Simulation summary

Within r²SCAN, ZnAl2SnN4 (Pm) (-1% biaxial strain in the (001) plane) is found to have a distance from Al to its farthest first-shell neighbor of 2.023 Å and an out-of-plane strain normal to (001) of 0.739 %.
BaAl<sub>4</sub>O<sub>7</sub> (C2/c) (uniaxially strained by +3.6% along [001]) was studied in HSE06, where its distance from Al to its farthest first-shell neighbor equals 1.825 Å and its mean lateral strain ε<sub>lat</sub> equals -0.838 %.
MnAlB (C2/m) (+3.6% equibiaxial strain in (001)) was studied in r²SCAN, where its distance from Al to its farthest first-shell neighbor equals 2.183 Å and its out-of-plane strain normal to (001) equals -2.764 %.
Ta<sub>2</sub>Mn<sub>3</sub>Al (Cmmm) (-2.4% equibiaxial strain in (001)) was studied in PBEsol, where its distance from Al to its farthest first-shell neighbor equals 3.093 Å and its out-of-plane strain normal to (001) equals 2.030 %.
Ta<sub>5</sub>Al (C2/m) (at p = 9 GPa) was studied in r²SCAN, where its distance from Al to its farthest first-shell neighbor equals 3.431 Å and its volumetric strain equals -4.351 %.
ordered TiMo0.5W0.5Ag3Al3 (Fmmm, no. 69) (-2.4% [010] uniaxial strain) was studied in PBEsol, where its distance from Al to its farthest first-shell neighbor equals 2.899 Å and its mean lateral strain ε<sub>lat</sub> equals 0.862 %.
PtAgCuAl (Pmmm) was studied in r²SCAN, where its distance from Al to its farthest first-shell neighbor equals 2.836 Å.
Within r²SCAN, CoGaAl<sub>2</sub> (Cmcm) (-2% equibiaxial strain in (010)) is found to have a distance from Al to its farthest first-shell neighbor of 2.406 Å and an out-of-plane strain normal to (010) of 1.463 %.
Within r²SCAN, Ru2Ni3Al3Si2 (Amm2) (+2% biaxial strain in the (001) plane) is found to have a distance from Al to its farthest first-shell neighbor of 2.981 Å and an out-of-plane strain normal to (001) of -1.500 %.
Within r²SCAN, Ag<sub>2</sub>Cu<sub>3</sub>Al<sub>5</sub> (Cm) (-1.6% equibiaxial strain in (100)) is found to have a distance from Al to its farthest first-shell neighbor of 3.254 Å and an out-of-plane strain normal to (100) of 1.189 %.
InAlPSb (P2<sub>1</sub>/m) (+2% equibiaxial strain in (001)) was studied in r²SCAN, where its distance from Al to its farthest first-shell neighbor equals 2.575 Å and its out-of-plane strain normal to (001) equals -1.851 %.
Within HSE06, Cd<sub>2</sub>Al<sub>2</sub>SiGeO<sub>8</sub>F<sub>2</sub> (C2) (uniaxially strained by -1.6% along [010]) is found to have a distance from Al to its farthest first-shell neighbor of 1.894 Å and a mean lateral strain ε<sub>lat</sub> of 0.582 %.
Within r²SCAN, CoNiAl<sub>12</sub> (P-1) (uniaxially strained by +2.4% along [001]) is found to have a distance from Al to its farthest first-shell neighbor of 3.029 Å.
HfZr<sub>2</sub>CoNi<sub>2</sub>Al<sub>3</sub> (Amm2) (-1% equibiaxial strain in (001)) was studied in r²SCAN, where its distance from Al to its farthest first-shell neighbor equals 3.000 Å and its out-of-plane strain normal to (001) equals 1.004 %.